## diamond cubic Si, substitutional Zr dopant (ZrSi), charge state 0, optimized geometry with off-center Zr, 1E20 defects/cc
PBEsol (partly with r²SCAN force constants) + T-matrix and Boltzmann transport results
remark: the same calculation in r2SCAN missed its lab check; from a small supercell, whose images affect the defect strongly
lattice thermal conductivity (LTC) at T = 200 K: 74.0 W/mK
lattice thermal conductivity (LTC) at T = 400 K: 41.3 W/mK
lattice thermal conductivity (LTC) at T = 600 K: 29.7 W/mK

## gaseous SnEt4, name: tetraethyltin
binary-encounter-Bethe (BEB) theory on Hartree-Fock orbitals with an ωB97M-V threshold results
remark: not checked against measurements
10 eV total electron ionisation (EI) cross-section: 0.661 Å²
12 eV total electron ionisation (EI) cross-section: 1.83 Å²
15 eV total electron ionisation (EI) cross-section: 4.21 Å²
20 eV total electron ionisation (EI) cross-section: 10.3 Å²
30 eV total electron ionisation (EI) cross-section: 19.0 Å²
50 eV total electron ionisation (EI) cross-section: 25.9 Å²

## Mo (Im-3m), slip by 1/2[1-11] on the (110) plane, normal strain of +3% across the plane (positive = tensile), σ⊥ held at the resulting value and its work included
RPBE on r²SCAN geometries results
remark: not checked against measurements
unstable stacking fault energy γ_usf with relaxation only normal to the slip plane: 1142 mJ/m²

## Os on W's site in free-standing monolayer 2H-WS2
dielectric-dependent range-separated hybrid r²SCAN results
remark: such values missed their lab check
trap level Et − Ev (−/0): 2.63 eV
trap depth Ec − Et (−/0): 0.30 eV
charge-state transition energy E(0/-1) on the absolute vacuum scale: -3.80 eV

## amorphous InGaZnO4 of low density (4.75 g/cm³), O atom (bonded to 2 In and 1 Ga; 2.91 Å from the defect) at interstitial H (charge +1; as a hydroxyl; nearest metals In at 2.6 Å, In at 2.6 Å, Ga at 2.8 Å, Zn at 3.4 Å and In at 3.5 Å)
r2SCAN results
remark: not checked against measurements; a learned potential made the glass; without the cell's charged background, about 0.2 eV higher per unit of positive charge; with the core hole its sign may differ
O 1s binding energy shift in the initial-state approximation, relative to the O mean in the pristine film: 0.37 eV
ΔEB(O 1s, initial state) with respect to the same site in the defect-free cell: 0.24 eV

## interstitial O at the Σ3 (112)[1-10] STGB in CsCl-structured NiAl, solute concentration per unit boundary area: 4.98 nm⁻²
r2SCAN results
smallest distance between an oxygen atom and any aluminum atom: 1.78 angstrom
smallest distance between an oxygen atom and any nickel atom: 1.92 angstrom
net atomic charge of the O solute from Bader analysis: -1.74 e
grain boundary expansion relative to the clean boundary, measured along the boundary normal: 0.38 angstrom

## gas-phase reaction AlCpI2 → AlI2 + Cp
ωB97M(2)//PBE0-D3(BJ) results
remark: not checked against measurements
enthalpy change for the reaction at 298 K: 329.3 kJ mol⁻¹

## wurtzite GaN (P6_3mc), Co-on-Ga substitution (CoGa), charge 0, spin 2, about Cs symmetry, nucleus: Ga with 4 N at 1.94 to 1.96 Å, 3.18 Å from the atom with the most spin, mean of 2 alike
r²SCAN on HSE06 geometries results
⁶⁹Ga quadrupolar coupling constant CQ: 3.28 MHz
atomic spin population (Voronoi partitioning): 0.007 electrons

## gaseous ZnO, name: zinc monoxide
ωB97M-V//ωB97X-D3(BJ) results
O 2p component of the MO hosting the attached electron after geometry relaxation of the anion: 93 %
proportion of the added electron's orbital lying outside the occupied shells of the free atoms at the optimized anion geometry: 6 %
r.m.s. radius of the attached electron's orbital in the geometry-optimised anion: 1.1 angstrom

## SiH3 adsorbed on Si-terminated ZrSi2(021) (axes c < a < b)
rev-vdW-DF2 results
remark: this method missed its lab check
formation energy relative to SiH4(g) and H2(g): -1.14 eV

## AlRu (Pm-3m), freestanding [100]-oriented nanowire, 1.84 nm in diameter,, 60 atoms per unit cell, composition Al30Ru30, T = 300 K, transport along the wire axis
r2SCAN results
remark: not checked against measurements; magnetic here, unlike the bulk, perhaps spuriously; functionals differ widely on its moments; the k-mesh may miscount a channel
ballistic conductance: 32.8 G₀
Sharvin conductance per unit area: 0.951 ×10¹⁵ S/m²
area-normalized ballistic conductance relative to bulk: 0.750
bulk-normalized conductivity (CRTA, same τ as bulk): 0.566
percentage of ballistic conductance from the spin channel that dominates transport: 50 %

## amorphous oxide with a metal composition of In:Ga:Zn = 10:1:1, In atom (neighbours O at 2.10, 2.11, 2.12, 2.20, 2.30 and 2.39 Å; nearest metal In at 3.15 Å; 5.21 Å from the defect) at an O vacancy (charge +1; the missing O was bonded to 3 In; nearest metals In at 1.7 Å, In at 2.1 Å, In at 2.7 Å, In at 3.0 Å and In at 3.5 Å)
LAK on r²SCAN geometries results
remark: not checked against measurements; a learned potential made the glass; the structure isn't a minimum in HSE06; the isotropic part lacks core polarization; this form is never the stable one in HSE06
¹¹⁵In isotropic hyperfine coupling constant: 61.7 MHz
¹¹⁵In A-tensor principal value (smallest by absolute value): 58.7 MHz
intermediate-magnitude principal value of the ¹¹⁵In hyperfine tensor: 59.3 MHz
¹¹⁵In A-tensor principal value (largest by absolute value): 67.0 MHz

## SiOCN glass (H atomic fraction 11%, model stoichiometry Si40O40N18C10H14), reaction Si-O + H2O → Si-OH + H-O of one molecule with one Si-O bond, at a representative 1.66 Å Si–O bond, attacked Si coordinated by 2 O, 1 N and 1 C, leaving O by 2 Si, Si–O–Si angle 120°
PBE0-D3(BJ) on r²SCAN+rVV10 geometries results
remark: the glass is a bond-switching model; the attacked bond doesn't fully break
computed gamma-point energy gap of the simulation cell at the TS geometry: 6.16 eV
computed band gap Eg of the simulation cell (Γ point, product): 6.15 eV

## LaZn2 (Imma), at the r2SCAN equilibrium geometry, lattice constants ordered a < c < b
r²SCAN+SOC + Boltzmann transport with a constant mean free path results
remark: the same calculation in r2SCAN missed its lab check
normal Hall coefficient at 295 K (low field along a, negative for n-type conduction): 0.059 ×10⁻¹⁰ m³/C
low-field ordinary Hall constant at 295 K for a field applied along the b direction (positive if hole-like): -2.19 ×10⁻¹⁰ m³/C
ordinary part of the weak-field Hall coefficient at 295 K for H//c (RH < 0 if electron-like): 4.71 ×10⁻¹⁰ m³/C
orientationally averaged weak-field ordinary Hall coefficient at 295 K: 0.859 ×10⁻¹⁰ m³/C

## clean (110) surface of tungsten, reaction [I]* + Hf(NMe2)4 → NMe2* + [I]Hf(NMe2)3 (Hf(NMe2)4 = tetrakis(dimethylamido)hafnium) at a full inhibitor layer of iodoethane (bound by EtI → C2H4* + I* + ½ H2; 2.7 per nm²), 1.48 nm² supercell
rev-vdW-DF2//r²SCAN+rVV10 results
remark: not checked against measurements
energy change of reaction from isolated reactants to adsorbed products: -0.04 eV

## hcp Ru(0001) / Ti-terminated C49 TiSi2(010) junction, stacking from bottom to top, 12:6 coincidence cell, strain ≤ 1.8%, close-packed rows rotated by 14° from one crystal to the next
PBEsol + Landauer transport results
remark: the same calculation in r2SCAN missed its lab check on sharp joins of pure metals; an idealized interface
ASR (area-specific resistance): 6.57 fΩ m²
average electron reflection coefficient, incident from the bottom Ru: 93.4 %
mean reflection probability, electrons incident from upper TiSi2: 51.6 %
Landauer conductance per unit cross-sectional area: 0.1103 ×10¹⁵ S/m²

## interstitial O2 in amorphous In-Zn-O (In:Zn = 1:2), at a site beside a void where it rests at charge -1 as a superoxide ion, with O bonded to Zn at 2.08 Å, Zn at 2.15 Å, Zn at 2.49 Å, and O bonded to In at 2.22 Å, In at 2.47 Å, Fermi level at the conduction band minimum, against O2 gas
r2SCAN results
remark: a learned potential made the glass; not checked against measurements, and a related check on crystals missed; without dispersion; one site in one model; includes a lasting rearrangement of the glass
energy required to form the defect in charge state -1: 0.55 eV

## amorphous oxide with a metal composition of In:Ga:Zn = 1:1:2, In atom (bonded to 6 O at 2.06 to 2.44 Å), defect-free, melt-quenched sample 4
r2SCAN results
remark: such values missed their lab check, which had only other elements; a learned potential made the glass
quadrupole coupling constant C_Q of ¹¹⁵In: 211 MHz
electric field gradient asymmetry parameter: 0.13

## CuAl2 (I4/mcm), N migration by the interstitial mechanism, in the fastest direction, along [001], under 1 bar of N2, as if the solution stayed dilute and no compound formed
r²SCAN+rVV10 + harmonic transition-state theory on rescaled r²SCAN geometries and vibrations results
remark: not checked against measurements; beyond the dilute limit, so only a formal value
log10 P (permeability in atoms/m/s, T = 100 °C): 15.1
log10 P (permeability in atoms/m/s, T = 400 °C): 16.4
log10 P (permeability in atoms/m/s, T = 800 °C): 17.1

## the aqueous cleavage of the Si-Si bond of Si(SiH3)(OH)F-SiH3 (a cluster model of silicon) by OH⁻, 3 further explicit waters, etchant at 1 mol/L, associative path
PBE0-D3(BJ)/SMD//B3LYP-D4 results
remark: this method missed its lab check
effective activation Gibbs energy at 25 °C (maximum rise above the lowest preceding minimum, reactants included): 43.2 kJ mol⁻¹
log10(k_Eyring/s⁻¹) per bond at 25 °C with 1 mol/L etchant: 5.2

## short-circuited thin-film capacitor of (001)-oriented P4mm PbTiO3 contacted by the RuO2 planes of two SrRuO3(001) electrodes, 17 cation planes thick, ending in PbO, cubic perovskite SrRuO3 strained to fit the film, abrupt single-domain model, at the interface that the polarization points toward
r²SCAN+rVV10 results
remark: not checked against measurements
surface density of contacts between the film's Pb and the electrode's Sr: 6.6 per nm²
shortest contact distance between film Pb and electrode Sr atoms: 3.87 angstrom
mean interfacial bond length between film Pb and electrode Sr: 3.87 angstrom

## one Na atom on a free-standing trigonal-prismatic (1H) WS2 monolayer missing two adjacent S atoms from its upper face, at the site where it settles coming from above
r²SCAN+rVV10 results
Bader effective charge of Na, positive for electron loss: 0.89 e
local magnetic moment on the Na atom from Hirshfeld partitioning: 0.01 μB
total magnetic moment: 1 μB
shortest Na–W distance d_min: 3.27 angstrom

## germanium (100)-(2×1) with a single chlorine on each dimer atom, etch step H(g) → H (on its neighbour Ge), with the surface's Ge-Ge parted (the first reaction of H• near the Ge-Ge back bond of (*Ge)2(*GeCl)GeCl), 1.28 nm² surface cell
RPBE//r²SCAN+rVV10 results
remark: not checked against measurements
adsorption energy of the reactant in the initial state, negative when bound: 0.08 eV
reaction energy from the separated reactants to the product: -0.92 eV

## SiO2 on Si(001) under 1.5% biaxial tension, interstitial H (charge -1; 5.3 Å into the amorphous SiO2 from the interface; nearest its centre are H at 0.0 Å, Si at 1.5 Å and O at 2.2 Å) in a stack
PBEsol on HSE06 geometries results
remark: atoms' shifts narrowly missed their lab check; one small model of the interface
initial-state O 1s XPS shift produced by the defect at a single atomic site 4.0 Å from its center: -0.82 eV
initial-state Si 2p XPS shift produced by the defect at a single atomic site 4.0 Å from its center: -1.02 eV